crystal	symmetry	case	theory	electron affinity χ [eV]
Ga2Al2PN3	Fmm2	(110) surface, 11.9 Å film	PBEsol	3.64